Calculated properties

tetragonal Ga₄N₃P (I4̄2m), neutral P-on-N antisite (site 2 of 2), 32-atom host supercell by r²SCAN -> avg. 1NN radial relaxation around the defect (+ outward, − inward) 0.246 Å, maximum displacement of a host atom from its unrelaxed position 0.250 Å
CaPtAuAl2 (P4/nmm), neutral Au-on-Ca antisite, 30-atom cell by r²SCAN -> avg. 1NN radial relaxation around the defect (+ outward, − inward) -0.013 Å, maximum displacement of a host atom from its unrelaxed position 0.127 Å
monoclinic Mg₃Y₂Si₃N₈ (Pm), neutral Mg-site vacancy (site 2 of 2), 32-atom host supercell by r²SCAN -> avg. 1NN radial relaxation around the defect (+ outward, − inward) 0.278 Å, maximum displacement of a host atom from its unrelaxed position 0.391 Å
tetragonal Rh-Ni-Zn compound RhNiZn₂ (P4/mmm), neutral Ni-on-Zn antisite, 32-atom host supercell by r²SCAN -> avg. 1NN radial relaxation around the defect (+ outward, − inward) -0.023 Å, maximum displacement of a host atom from its unrelaxed position 0.037 Å
cubic Mo-Pt-Ga compound Mo₆PtGa (Pm3̄), neutral Ga-site vacancy, 32-atom host supercell by r²SCAN -> avg. 1NN radial relaxation around the defect (+ outward, − inward) -0.037 Å, maximum displacement of a host atom from its unrelaxed position 0.037 Å
orthorhombic Hf₂ZrRhAu₂Al₃ (Amm2), neutral Hf-on-Au antisite, 36-atom host supercell by r²SCAN -> avg. 1NN radial relaxation around the defect (+ outward, − inward) 0.052 Å, maximum displacement of a host atom from its unrelaxed position 0.203 Å
rhombohedral LaYSeS (R3m), neutral Y-site vacancy, 28-atom host supercell by r²SCAN -> avg. 1NN radial relaxation around the defect (+ outward, − inward) 0.052 Å, maximum displacement of a host atom from its unrelaxed position 0.106 Å
triclinic tungsten titanium molybdenum telluride (W₂TiMoTe₈) (P1), neutral Te-on-W antisite, 24-atom host supercell by r2SCAN+rVV10 -> avg. 1NN radial relaxation around the defect (+ outward, − inward) 0.306 Å, maximum displacement of a host atom from its unrelaxed position 0.721 Å
trigonal BaGaGeH (P3m1), neutral H-site vacancy, 36-atom host supercell by r²SCAN -> avg. 1NN radial relaxation around the defect (+ outward, − inward) -0.044 Å, maximum displacement of a host atom from its unrelaxed position 0.044 Å
triclinic In₆Al₂P₅As₃ (P1), neutral P-site vacancy (site 3 of 5), 32-atom host supercell by r²SCAN -> avg. 1NN radial relaxation around the defect (+ outward, − inward) -0.193 Å, maximum displacement of a host atom from its unrelaxed position 0.703 Å
YPd8Ga4 (C2/m), neutral Y-on-Ga antisite, 26-atom cell by r²SCAN -> avg. 1NN radial relaxation around the defect (+ outward, − inward) 0.100 Å, maximum displacement of a host atom from its unrelaxed position 0.140 Å
orthorhombic ytterbium copper lead selenide (YbCuPbSe₃) (Cmcm), neutral Pb-site vacancy, 36-atom host supercell by r²SCAN -> avg. 1NN radial relaxation around the defect (+ outward, − inward) 0.052 Å, maximum displacement of a host atom from its unrelaxed position 0.230 Å
In4Ga2As3Sb3 (Pm), neutral As vacancy (site 3 of 3), 24-atom cell by r²SCAN -> avg. 1NN radial relaxation around the defect (+ outward, − inward) -0.116 Å, maximum displacement of a host atom from its unrelaxed position 0.693 Å
rhombohedral Rh-Ga compound Rh₃Ga₄ (R3̄m), neutral Ga-site vacancy (11-fold site), 28-atom host supercell by r²SCAN -> avg. 1NN radial relaxation around the defect (+ outward, − inward) -0.013 Å, maximum displacement of a host atom from its unrelaxed position 0.093 Å
tetragonal manganese platinum nitride (Mn₃PtN) (P4̄m2), neutral Mn-site vacancy (site 2 of 2), 40-atom host supercell by GGA-PBEsol -> avg. 1NN radial relaxation around the defect (+ outward, − inward) -0.002 Å, maximum displacement of a host atom from its unrelaxed position 0.080 Å
orthorhombic Ta-Rh compound Ta₅Rh (Cmmm), neutral Ta-site vacancy (next to 8 Ta), 36-atom host supercell by r²SCAN -> avg. 1NN radial relaxation around the defect (+ outward, − inward) -0.104 Å, maximum displacement of a host atom from its unrelaxed position 0.117 Å
rhombohedral Ge₇Si₄C₃ (R3m), neutral Si-site vacancy (site 2 of 4), 42-atom host supercell by r²SCAN -> avg. 1NN radial relaxation around the defect (+ outward, − inward) -0.428 Å, maximum displacement of a host atom from its unrelaxed position 0.448 Å
tetragonal Ag-Al compound AgAl (I4mm), neutral Ag-site vacancy (site 2 of 4), 24-atom host supercell by r²SCAN -> avg. 1NN radial relaxation around the defect (+ outward, − inward) -0.043 Å, maximum displacement of a host atom from its unrelaxed position 0.107 Å
rhombohedral Sc-Ru-In-Ga compound Sc₄RuInGa₂ (R3̄m), neutral Ga-site vacancy, 32-atom host supercell by r²SCAN -> avg. 1NN radial relaxation around the defect (+ outward, − inward) -0.044 Å, maximum displacement of a host atom from its unrelaxed position 0.232 Å
tetragonal ordered CdS₀.₅Se₀.₅ (P4̄m2), neutral S-site vacancy, 32-atom host supercell by HSE -> avg. 1NN radial relaxation around the defect (+ outward, − inward) -0.215 Å, maximum displacement of a host atom from its unrelaxed position 0.687 Å
cubic Li-Ta-Ir-Al compound LiTaIrAl (F4̄3m), neutral Ta-on-Li antisite, 32-atom host supercell by r²SCAN -> avg. 1NN radial relaxation around the defect (+ outward, − inward) 0.045 Å, maximum displacement of a host atom from its unrelaxed position 0.052 Å
La6PtZn5 (C2/m), neutral Zn vacancy (next to 8 La, 2 Pt and 4 Zn), 36-atom cell by r²SCAN -> avg. 1NN radial relaxation around the defect (+ outward, − inward) -0.002 Å, maximum displacement of a host atom from its unrelaxed position 0.104 Å
monoclinic calcium yttrium sulfide (Ca₂Y₃S₆) (C2/m), neutral Ca-site vacancy, 33-atom host supercell by r²SCAN -> avg. 1NN radial relaxation around the defect (+ outward, − inward) 0.084 Å, maximum displacement of a host atom from its unrelaxed position 0.095 Å
cubic Sc-Ir-Cu compound Sc₂IrCu (Fm3̄m), neutral Sc-site vacancy, 32-atom host supercell by r²SCAN -> avg. 1NN radial relaxation around the defect (+ outward, − inward) 0.073 Å, maximum displacement of a host atom from its unrelaxed position 0.115 Å